First-principles data

Within r²SCAN+rVV10 with HSE06 band edges, the point defect Oᵢ in cubic antiperovskite Sr₃SnO (in the growth that favours it most) (remark: further charges may be stable) is found to have a formation energy with Fermi level at valence band top (charge 0) of 1.65 eV, a formation energy with Fermi level at valence band top (charge -1) of 2.16 eV and a formation energy with Fermi level at valence band top (charge -2) of 2.89 eV.